compound; symmetry; method; remark; result
SrLiAs; P-6m2; optB88-vdW; -; enthalpy of formation -1.03 eV per atom
CaAlAs; I4/mmm; PBEsol; doubtful: the cell is unstable against strain in DFT; "C11 76.48 GPa; C12 64.58 GPa; C13 27.19 GPa; C33 108.5 GPa; C44 31.60 GPa"